Computed values

Formula, Symmetry, System, Functional, Remark, Result
FeCo6Ni2, Immm, "(001) surface, 10.5 Å film", DFT (r2SCAN), -, electron work function 4.5 eV
K3NbO2S2, "Fmm2, #42", -, rMS-RPBEl, -, directional harmonic mean hole mass ⟨1/m_h*⟩⁻¹ 2.905 m₀
Ti3Al2, R-3m, "neutral Ti vacancy (next to 6 Al and 8 Ti), 35-atom cell, Ti-rich", DFT-PBEsol, -, ΔE_f 1.7 eV
ordered In0.75Al0.25As(11-20) surface, "P3m1, #156", 10.5 Å film, hybrid DFT (HSE06), -, calculated E_g^dir 1.649 eV
double perovskite Sr2CrNbO6, -, -, DFT-PBEsol, not the ground state, atomic volume 12 Å3/atom
PtGaGe(110) surface, "F-43m, #216", 4.2 Å film, DFT (r2SCAN), -, electronic density of states near the Fermi level (within about 0.2 eV) 0.362 states/eV per atom
AlB2-type molybdenum diboride, -, "Gd atom occupying a Mo lattice site (Gd_Mo), 1 in 8", DFT (r2SCAN), -, energy of substitution -0.9 eV
Bi3AsS6, "Cmc21, #36", "Sb atom occupying a S lattice site (Sb_S) (next to 1 As and 3 Bi), 1 in 24", BEEF-vdW, -, total spin moment per cell 0.999 Bohr magnetons; largest on-site spin moment 0.251 Bohr magnetons
Hf4NbS10, "C2/m, #12", "Cl atom occupying a S lattice site (Cl_S) (site 3 of 5), 1 in 30", rVV10, doubtful: the cell isn't fully relaxed, energy of substitution -0.4 eV
PtAgF6, "R-3, #148", "O atom occupying a F lattice site (O_F), 1 in 24", rev-vdW-DF2, -, electronic density of states near the Fermi level (within about 0.4 eV) 0.653 states/eV per atom
Sc4HfN4(10-11) surface, "R-3m, #166", 11.0 Å film, DFT-PBEsol, -, surface energy γ 2.5 J/m^2
Ca2Ru2O7, "I41/amd, #141", "As atom occupying a Ru lattice site (As_Ru), 1 in 8", hybrid DFT (HSE06), "doubtful: the cells may differ in a second way, such as a distortion that only some of them made, so their differences needn't come from the stated change", energy of substitution -1.8 eV
Zr2TiC2, C2/m, "(010) surface, 4.7 Å film", HSE12s, -, electron work function 3.5 eV
SrAuZn3, "I4mm, #107", "neutral B interstitial defect (B_i), 25-atom cell, from the pure elements", PET-MAD-S 1.6 (machine-learned potential), -, ΔE_f 1.6 eV
Cd3HgMg4S2Se6, Cm, -, WC, doubtful: it includes the strain energy of another functional's geometry, enthalpy of mixing ΔH_mix from the P3m1 end members Cd2Mg2SSe3 and Hg2Mg2SSe3 -1.276 meV per atom
Ca2GeS4, "Fddd, #70", -, DFT (LDA), -, m_e* 0.59 m₀
NiCuIn3, "P3m1, #156", "Ge atom occupying an In lattice site (Ge_In) (next to 3 Cu, 6 In and 2 Ni), 1 in 18", hybrid DFT (HSE06), -, energy of substitution 0.6 eV
Ta8Pt, I4/mmm, -, DFT-PBEsol, -, electronic density of states near the Fermi level (within about 0.2 eV) 0.709 states/eV per atom; Voigt–Reuss–Hill shear modulus 82.27 GPa; E_VRH 219.7 GPa; c11 326.6 GPa; c12 174.2 GPa; c13 173.9 GPa
ordered K1.5Na1.5Bi, "P3m1, #156", -, PET-OMat-S (machine-learned potential), -, Voigt–Reuss–Hill shear modulus 7.22 GPa; E_VRH 18.17 GPa; c11 25.64 GPa; c12 8.44 GPa; c13 5.88 GPa; c33 22.11 GPa
yttrium monosulfide (YS), -, "(001) thin film, about 11 Å thick, with Mn for the outermost Y", DFT-PBEsol, -, magnetic moment 1.1 μ_B/atom
Pt3Pd2Ga(010) surface, "C2/m, #12", 12.5 Å film, DFT (r2SCAN), -, electronic density of states near the Fermi level (within about 0.2 eV) 1.068 states/eV per atom
Sn3Ge5, P-43m, -, revTPSS, -, formation energy per atom 0.0 eV atom⁻¹
CrPt3(0001) surface, "P63/mmc, #194", 4.5 Å film, hybrid DFT (HSE06), "doubtful: the cells may be in different spin or electronic states, so their differences needn't come from the stated change", electron work function 5.1 eV
GaAl3PSb3(11-20) surface, "R3m, #160", 8.5 Å film, DFT (r2SCAN), -, mean nearest-neighbour (NN) spacing 2.537 Å; vertical distance between the film's topmost and bottommost nuclei 7.177 Å; smallest interatomic separation 2.321 Å